Computed values

r2SCAN run on HfVAl2 (space group P4/mmm) finished: unscreened Drude plasma frequency ħω_p = 3.55 eV, minimum principal-axis bare plasma energy ħω_p,min = 3.32 eV, lowest plasmon frequency = 16.34 eV, opaque-surface solar absorptance α_sol = 42 %, daylight transmission at 10 nm thickness = 23 %, width of the photon-energy range with hyperbolic dispersion = 0.00 eV
r2SCAN run on PdTa2S5 (space group C2/m) finished: unscreened Drude plasma frequency ħω_p = 1.32 eV, minimum principal-axis bare plasma energy ħω_p,min = 0.75 eV, lowest plasmon frequency = 21.11 eV, opaque-surface solar absorptance α_sol = 66 %, daylight transmission at 10 nm thickness = 52 %, width of the photon-energy range with hyperbolic dispersion = 0.00 eV
r2SCAN run on Sn2Y2Ca (space group P4/mbm) finished: unscreened Drude plasma frequency ħω_p = 1.97 eV, lowest plasmon frequency = 13.12 eV, opaque-surface solar absorptance α_sol = 52 %, daylight transmission at 10 nm thickness = 27 %, width of the photon-energy range with hyperbolic dispersion = 0.00 eV, average interband ε₂ between 800 and 2500 nm = 21
r2SCAN run on ReMgBa2O6 (space group Fm-3m) finished: unscreened Drude plasma frequency ħω_p = 1.44 eV, lowest plasmon frequency = 0.91 eV, optical transparency window width ΔE above the plasmon = 2.06 eV, opaque-surface solar absorptance α_sol = 81 %, daylight transmission at 10 nm thickness = 95 %, average interband ε₂ between 800 and 2500 nm = 0.16
r2SCAN run on AuPt4Ni (space group P4/mmm) finished: unscreened Drude plasma frequency ħω_p = 6.67 eV, minimum principal-axis bare plasma energy ħω_p,min = 5.86 eV, negative of the ratio of the real to the imaginary part of the permittivity at 633 nm = 0.88, opaque-surface solar absorptance α_sol = 25 %, daylight transmission at 10 nm thickness = 23 %, width of the photon-energy range with hyperbolic dispersion = 0.00 eV
r2SCAN run on Cu5Pt6Ti (space group Cmmm) finished: unscreened Drude plasma frequency ħω_p = 5.25 eV, minimum principal-axis bare plasma energy ħω_p,min = 5.01 eV, negative of the ratio of the real to the imaginary part of the permittivity at 633 nm = 0.10, opaque-surface solar absorptance α_sol = 34 %, daylight transmission at 10 nm thickness = 16 %, width of the photon-energy range with hyperbolic dispersion = 0.00 eV
r2SCAN run on NdCoGe (space group P4/nmm) finished: unscreened Drude plasma frequency ħω_p = 1.88 eV, lowest plasmon frequency = 14.89 eV, opaque-surface solar absorptance α_sol = 52 %, daylight transmission at 10 nm thickness = 34 %, average interband ε₂ between 800 and 2500 nm = 27
r2SCAN run on AuZn12Ga6 (space group R-3) finished: unscreened Drude plasma frequency ħω_p = 4.52 eV, minimum principal-axis bare plasma energy ħω_p,min = 4.38 eV, lowest plasmon frequency = 12.66 eV, negative of the ratio of the real to the imaginary part of the permittivity at 633 nm = 0.75, opaque-surface solar absorptance α_sol = 21 %, daylight transmission at 10 nm thickness = 12 %